Pd2Te3 [R-3] was studied in LAK, where its D(E) averaged from about 0.2 eV below to about 0.2 eV above EF equals 0.480 states/eV per atom.
Ba₂BiTaO₆ [R3̄, No. 148] (uniaxially strained by -1.6% along [112̄0]) was studied in PBEsol (remark: doubtful: the cells may differ in a second way, such as a distortion that only some of them made, so their differences needn't come from the stated change), where its c-axis length equals 14.74 Å, its mass per unit volume equals 8.139 g/cm³, its average nearest-neighbor distance equals 2.161 Å, its minimum first-shell coordination distance d_min of Ta equals 1.995 Å, its longest center-to-vertex distance in the Ta coordination polyhedron equals 1.997 Å and its mean ε_trans equals 0.727 %.